## a Ga vacancy near the interface of pseudomorphic Al0.25Ga0.75N on GaN(0001), 1.6 Å into the Al0.25Ga0.75N from interface 1, the Ga face, (0001), of GaN against Al0.25Ga0.75N, at a site bonded to 4 N
HSE06 results
remark: one site in one model; this method missed its lab check
vertical level above valence band of GaN (charge -2 to -3): 2.93 eV
relaxation energy after the vertical transition (charge -2 to -3): 0.70 eV
vertical level above valence band of GaN (charge -3 to -2): 1.66 eV
relaxation energy after the vertical transition (charge -3 to -2): 0.56 eV
mass-weighted displacement ΔQ between the charge states (-2/-3): 1.8 amu^½ Å

## V_O defect in the interface region of Al₂SiO₅ on GaN(0001), 5.0 Å into amorphous Al₂SiO₅ from interface 1 (Ga face, (0001), of GaN against Al₂SiO₅), site bonded to 2 Al + 1 Si
HSE06 results
remark: one site in one model; one charge is only metastable; not converged with the cell's size; a lower structure may be missing; this method missed its lab check; includes rebonding
vertical level above valence band of GaN (charge +1 to +2): 0.35 eV
relaxation energy after the vertical transition (charge +1 to +2): 3.02 eV
mass-weighted displacement ΔQ between the charge states (+2/+1): 9.8 amu^½ Å